Computed values

DFT-r2SCAN run on Al solute at the Σ9(114)[1-10] STGB in fcc Ir, substituting on the most compressed Ir site, one solute atom per 1.25 nm² (remark: this method missed its lab check) finished: E_seg relative to a substitutional site in bulk Ir (negative if bound) = 0.13 eV
DFT-r2SCAN run on Si at the Ir/TiN coincidence phase boundary with (111) planes facing each other and Ti-terminated TiN, substituting on the most compressed Ir site, one solute atom per 1.02 nm², matched at 16:13 surface cells, rotated by 13.9°, TiN strained by 0.8% and 0.8% (remark: not checked against measurements; an idealized interface, with no sites tried inside the TiN) finished: E_seg relative to a substitutional site in bulk Ir (negative if bound) = -0.04 eV
DFT-r2SCAN run on Si at the Ir/SiO2 coincidence phase boundary, (111) plane of Ir against the O-terminated (0001) plane of α-quartz SiO2, substituting for Ir 0.2 Å from the interface plane, towards the SiO2, one solute atom per 0.83 nm², matched at 13:4 surface cells, rotated by 13.9°, SiO2 strained by -0.4% and -0.4% (remark: not checked against measurements; an idealized interface, with no sites tried inside the SiO2; the partner has distorted; a lower, rearranged form isn't counted) finished: E_seg relative to a substitutional site in bulk Ir (negative if bound) = -2.17 eV
DFT-r2SCAN run on sulfur segregated at the Ir(111)∥Ti(0001) coincidence interface, one solute atom per 1.02 nm², matched at 16:13 surface cells, rotated by 13.9°, Ti strained by 2.7% and 2.7% (remark: not checked against measurements; an idealized interface, with no sites tried inside the Ti; the interface's composition is only metastable; a lower structure may exist; a lower, rearranged form isn't counted) finished: segregation energy at the most stable site, relative to a substitutional site in bulk Ir (negative = favorable segregation) = -1.56 eV